* orthorhombic tritantalum pentanitride, under uniaxial strain of +1.5% in the [100] direction: r²SCAN effective mass of electrons 0.45 m₀
* InAlP2 in P3m1: AK13 (remark: doubtful) effective mass of electrons 0.52 m₀